CuLa₂KTeS₃ (No. 63), element: K / PBEsol, harmonic / root-mean-square displacement of K along one axis at 298 K by PBEsol 0.194 Å